Calculated properties

Cs₆MgSn₈ in Pa3̄, no. 205, (210) surface; r2SCAN; surface energy 0.22 J/m²
La4Tc3O12 in R-3, (0001) surface; r2SCAN; surface energy 0.93 J/m²
CrSn in R3, no. 146, (112̄0) surface; r2SCAN; surface energy 0.68 J/m²
chalcopyrite ZnGeAs2 in I-42d, (101) surface; r2SCAN+rVV10; surface energy 0.89 J/m²